When a Zn atom (bonded to 5 O at 2.00 to 2.12 Å) in a-InGaZnO₄ (cooling rate 3 K/ps) (quenched, defect-free, sample ID 1) is calculated with HSE06 on r2SCAN geometries (remark: such values missed their lab check; a learned potential made the glass; the sign means little, as η is near 1), the ⁶⁷Zn quadrupole coupling C_Q (eQV_zz/h) is -14.2 MHz.